Computed values

Compound, Case, Theory, Remark, Result
densified SiO2 glass, "reaction Si-O + H2O → Si-OH + H-O of one molecule with one Si-O bond, for cleavage of one 1.65 Å bond selected for a low transition-state energy, where the attacked Si has 4 O neighbors and the departing O has 2 Si neighbors, with an Si–O–Si angle of 123°", r2SCAN on r2SCAN+rVV10 geometries, "barely checked against measurements; the glass is a bond-switching model; probably about 0.2 eV too low, to judge by coupled cluster on molecules", transition-state energy (relative to the free gas and the empty glass) 0.23 eV; activation barrier (from the molecule's lowest state beside the bond) 0.51 eV
amorphous Si3N4 with 4.3 NH2 and 4.3 NH per nm², "reaction N-H* + Ru(tmm)(CO)3 → N-Ru(CO)3(tmm·H)* (Ru(tmm)(CO)3 = tricarbonyl(trimethylenemethane)ruthenium) at a full inhibitor layer of pivalic acid (bound by tBuCOOH + NH2* → C5H9O2* + NH3; 3.4 per nm²), less one molecule per cell,, 1.16 nm² cell", r2SCAN+rVV10, "not checked against measurements; from a constrained structure, not a true saddle; its edge-sharing tetrahedra may be unusually reactive; one patch of a glass that a learned potential made; the slab has a lower form", "transition-state energy (relative to the separated reactants) 1.42 eV; activation barrier (from the adsorbed state) 2.14 eV; shift of the transition-state energy by the inhibitor (inhibited less uninhibited surface, each at its best site) 1.04 eV"
clean (0001) facet of Ru, "reaction Ru(tmm)(CO)3 → Ru(tmm)(CO)2* + CO* (Ru(tmm)(CO)3 = tricarbonyl(trimethylenemethane)ruthenium) at a full inhibitor layer of benzenethiol (bound by PhSH → C6H5* + S* + ½ H2; 1.9 per nm²), 1.57 nm² surface unit cell", r2SCAN+rVV10, "not checked against measurements; the inhibitors move aside, over an unknown barrier; the top may be a constrained point on the way into the layer", "transition-state energy (relative to the separated reactants) 0.65 eV; shift of the transition-state energy by the inhibitor (inhibited less uninhibited surface, each at its best site) 4.59 eV"
a-HfO2 with a surface OH coverage of 6.7 per nm², "reaction O-[C4H12NSi]* + HfCpCl3 → O-Hf(C5H5)Cl2* + [C4H12NSi]Cl (HfCpCl3 = trichloro(cyclopentadienyl)hafnium) at a full inhibitor layer of bis(dimethylamino)dimethylsilane (bound by SiMe2(NMe2)2 + H* → SiC4H12N* + C2H7N; 1.7 per nm²), less one molecule per cell,, 1.19 nm² surface unit cell", optB88-vdW//r2SCAN+rVV10, not checked against measurements; one patch of a glass that a learned potential made, transition-state energy (relative to the separated reactants) 0.93 eV; activation barrier (from the adsorbed state) 2.24 eV; reaction energy (from the separated reactants to the adsorbed products) -0.67 eV; reaction energy (from the separated reactants to the separated products) 0.30 eV